Al₇BN₈ (space group Cm, monoclinic), platinum interstitial (Ptᵢ), alloy with an ordered atomic arrangement; r2SCAN with HSE06 band edges (remark: a lower state may be missing; spin-orbit coupling matters here, and is left out; less sure for a partly filled d or f shell; the host's gap may be too narrow); trap level Et − Ev (+2/+1) 0.96 eV; trap depth Ec − Et (+2/+1) 4.13 eV; trap level Et − Ev (+1/0) 1.49 eV; trap depth Ec − Et (+1/0) 3.59 eV; trap level Et − Ev (0/-2) 4.62 eV; trap depth Ec − Et (0/-2) 0.46 eV
diamond cubic Si (space group Fd-3m), Ga on Si's site next to interstitial Ni, net spin 1 μB at charge 0 and 0 μB at charge -1; DD-r2SCAN; trap level Et − Ev (0/-1) 0.59 eV; trap depth Ec − Et (0/-1) 0.56 eV
single In interstitial in amorphous SiOₓ, x = 1.75, mean over the most stable site of each cell; r2SCAN (remark: not checked against measurements; the glass is a bond-switching model); trap level Et − Ev (+1/0) 3.20 eV
cubic diamond (C), substitutional rhenium dopant (Re(C)), spin state with total moment 1 μB for defect charge 0 and 0 μB for defect charge -1; HISS (remark: this method missed its lab check); trap level Et − Ev (0/-1) 3.73 eV; trap depth Ec − Et (0/-1) 2.29 eV